DFT results

According to r²SCAN on r²SCAN+rVV10 geometries, the adsorbed product of the step B-O-H* + HfCl4 → B-O-HfCl3* + HCl (earlier: BCl3 binds at O-H and loses Cl as HCl, then H2O replaces the grafted group's Cl with OH, releasing HCl (twice)) on α-cristobalite SiO2(101) with 4.9 single silanols per nm² (coverage 0.61 per nm²) (remark: the product may have lower forms) has a shift of the vacuum level by the adsorbate (relative to the adsorbate-free surface) of 0.66 eV. According to r²SCAN+rVV10, an antipolar Pbca ZrO$_{2}$ (001) slab in vacuum (6 cation layers) (-3% biaxially strained bare slab, indexed to a 10.1 × 5.3 × 5.1 Å cell) (remark: not checked against measurements; the k-mesh can miss a band edge) has an electron affinity (from the bulk band edge, mean of both faces) of 2.84 eV.